Computed values

## thermal ALD of CoSi with Co(iPr-dad)2 precursor followed by SiH<sub>4</sub> co-reactant on CoSi(100) (Co/Si termination), doses: 10 Pa for 2 s then 100 Pa for 10 s, with 5 s purges, iPr-dad: 1,4-diisopropyl-1,4-diazabutadiene
a mean-field microkinetic model on RPBE//rev-vdW-DF2 (worse than guessing on published processes) results
remark: this model missed its lab check; growth from the precursor alone may be false; the model has no sink for the precursor's carbon, so any that stays limits growth; no growth of CoSi; that may be false, as this functional puts deposition too far uphill
net growth per cycle (GPC) of Co at 400 °C: 0.00 atoms/nm²
net growth per cycle (GPC) of Si at 400 °C: 0.00 atoms/nm²

## thermal ALD of CoSi2 on Si-terminated CoSi2(111) from Co(Me-amd)2, then Si2Cl6, then H2, doses: 10 Pa for 2 s then 100 Pa for 10 s then 100 Pa for 10 s, with 5 s purges, Me-amd: N,N'-dimethylacetamidinate
a mean-field microkinetic model on rev-vdW-DF2 (worse than guessing on published processes) results
remark: this model missed its lab check; growth from the precursor alone may be false; the precursor already loosens a ligand as it lands; the model has no sink for the precursor's carbon, so any that stays limits growth; unlimited, CVD-like growth from an endless supply of gas, off the film's composition, with solid C favoured
net growth per cycle (GPC) of Co at 300 °C: 2.4 atoms/nm²
net growth per cycle (GPC) of Si at 300 °C: 0.092 atoms/nm²
net growth per cycle (GPC) of Co at 400 °C: 82 atoms/nm²
net growth per cycle (GPC) of Si at 400 °C: 0.27 atoms/nm²

## cobalt thermal ALD on the Co(0001) surface by alternating CoCl<sub>2</sub> and HCHO pulses, doses: 10 Pa for 2 s then 100 Pa for 10 s, with 5 s purges
a mean-field microkinetic model on optB88-vdW//rev-vdW-DF2 (worse than guessing on published processes) results
remark: this model missed its lab check; growth may be false or begin too cold, as the functionals may put it too far downhill; saturation is unsure, as dense layers rebuild the surface; no growth of Co, with solid CoCl2 favoured; that may be false, as this functional puts deposition too far uphill
net growth per cycle (GPC) of Co at 100 °C: 0.00 atoms/nm²
net growth per cycle (GPC) of Co at 200 °C: 0.00 atoms/nm²